When MoOF3* dissociation to MoF3* + O* at the (321) surface of molybdenum is calculated with harmonic transition-state theory on rev-vdW-DF2 (remark: this method missed its lab check on barriers), the log10 of the forward rate constant in s⁻¹ (200 °C) is 6.3, the log10 of the forward rate constant in s⁻¹ (300 °C) is 7.5, the log10 of the forward rate constant in s⁻¹ (400 °C) is 8.3 and the log10 of the backward rate constant in s⁻¹ (300 °C, per site at unit coverages) is 4.8. We ran harmonic transition-state theory on r2SCAN+rVV10//rev-vdW-DF2 on the reaction Ru(EtCp)(dmpd)* → Ru(CH3C(CH)CHC(CH2)CH3)(EtCp)* + H* on Ru(0001) precovered with 0.6 (EtCp) per nm² (1.59 nm² cell, dmpd: 2,4-dimethylpentadienyl) (remark: the same calculation in rev-vdW-DF2 missed its lab check on clean surfaces' barriers; may be too fast, as any rise to the separated fragments isn't counted) and found that its log10 of the forward rate constant in s⁻¹ (200 °C) is 11.9, its log10 of the forward rate constant in s⁻¹ (300 °C) is 12.0 and its log10 of the forward rate constant in s⁻¹ (400 °C) is 12.2.